Simulation summary

Measurements on undoped Al2O3 (θ, C2/m) find a band gap of 7.4 eV. When an Au atom occupying an Al lattice site (6-fold site) in θ-Al2O3 (substituted fraction x = 1/12) is calculated with hybrid DFT (HSE06) (remark: doubtful), the calculated largest spacing between adjacent energy levels near the Fermi level is 3.080 eV.
When MgPtSi (Pnma) is calculated with vdW-DF3-opt2, the electronic density of states near the Fermi level (within about 0.4 eV) is 0.305 states/eV per atom.
When the (010) surface plane of Li2ZrO3 (Cmmm, #65) (19.0-Å-thick slab) is calculated with hybrid DFT (HSE06), the electron affinity (EA) is 1.7 eV.
When the (001) surface of La2Pd2Au3 (C2/m) (20.1 Å film) is calculated with hybrid DFT (HSE06), the electronic density of states near the Fermi level (within about 0.2 eV) is 0.346 states/eV per atom.